Computed values

At the SCAN level, BaOsTeO<sub>6</sub> (space group P312) shows a max. atomic spin moment m<sub>s</sub> of 1.491 Bohr magnetons. According to LDA+U, Ba3Ru2NiO9 (space group P-3m1) (remark: not the ground state; doubtful: the moment doesn't fit the electron count, so bands are partly filled on this k-mesh) has a max. atomic spin moment m<sub>s</sub> of 1.714 Bohr magnetons. At the DFT (PBEsol) level, BaCrSeO<sub>6</sub> (space group C2) shows a max. atomic spin moment m<sub>s</sub> of 1.803 Bohr magnetons. At the LDA+U+SOC level, NpCl<sub>3</sub> (space group P6<sub>3</sub>/m) shows a max. atomic spin moment m<sub>s</sub> of 3.541 Bohr magnetons and a max. abs. orbital moment on a single atom of 2.669 Bohr magnetons. At the LMBJ level, Hf incorporated on the Mg sublattice (Hf<sub>Mg</sub>) in akimotoite (MgSiO<sub>3</sub>) (space group R-3) (substituted fraction x = 1/14) (remark: doubtful: differences from other cells or methods may come from unequal k-meshes, smearings or other settings) shows a max. atomic spin moment m<sub>s</sub> of 1.490 Bohr magnetons. According to DFT (r2SCAN), AuCoO<sub>2</sub> (11-20) (space group R-3m) (4.3-Å-thick slab) has a max. atomic spin moment m<sub>s</sub> of 2.653 Bohr magnetons. At the DFT (PBEsol) level, the (001) surface of MoGe2O6 (space group C2/c) (5.3 Å film) shows a max. atomic spin moment m<sub>s</sub> of 0.000 Bohr magnetons. At the DFT (r2SCAN) level, Re incorporated on the Ge sublattice (Re<sub>Ge</sub>) in MgLa<sub>2</sub>GeO<sub>6</sub> (space group R-3) (substituted fraction x = 1/4) (remark: doubtful: two programs disagree under PBEsol) shows a max. atomic spin moment m<sub>s</sub> of 1.616 Bohr magnetons. According to r2SCAN+rVV10, PbMn<sub>2</sub>Cl<sub>6</sub> (11-20) (space group P-31m) (9.7-Å-thick slab) (remark: doubtful: the result may have an error that comes from the set-up or the analysis) has a max. atomic spin moment m<sub>s</sub> of 4.561 Bohr magnetons. At the MS0 level, a neutral In vacancy (V<sub>In</sub>) (site 1 of 2) in KScIn<sub>2</sub>Br<sub>6</sub> (space group R3) (supercell of 30 atoms) shows a max. atomic spin moment m<sub>s</sub> of 0.188 Bohr magnetons. According to HISS, a 2D sheet of Hf<sub>3</sub>VS<sub>2</sub>Se<sub>6</sub> (space group Cm) (2 layers thick) has a max. atomic spin moment m<sub>s</sub> of 1.792 Bohr magnetons. According to hybrid DFT (HSE06), the (110) surface of Mn2FeGa (space group Fm-3m) (6.1 Å film) has a max. atomic spin moment m<sub>s</sub> of 3.883 Bohr magnetons.